Within r²SCAN shifted to the HSE06 gap, Ba2SrTeO6 [Fm-3m, #225] is found to have a photon energy at which the direct absorption coefficient reaches 10 μm⁻¹ of 6.63 eV, a direct absorption coefficient at 589 nm of 0.00 per μm and an ideal PCE at 0.5 μm absorber thickness (direct transitions only) of 0.0 %. Within r²SCAN, Ca5Cu2Sn5 [Immm, #71] is found to have an average QTAIM atomic volume of Ca of 15.2 Å^3, an average QTAIM atomic volume of Cu of 20.6 Å^3 and an average QTAIM atomic volume of Sn of 37.9 Å^3. C12H14Cl4N4O2Pt [P-1, #2] was studied in r²SCAN shifted to the HSE06 gap + spin-orbit coupling, where its calculated energy difference ΔE (absorption onset minus band gap) equals 0.04 eV, its photon energy at which the direct absorption coefficient reaches 10 μm⁻¹ equals 2.63 eV, its direct absorption coefficient at 589 nm equals 0.00 per μm and its ideal PCE at 0.5 μm absorber thickness (direct transitions only) equals 10.5 %. Within r²SCAN, Ag2SnV3S6 [P-62m, #189] is found to have a calculated band gap of 0.00 eV.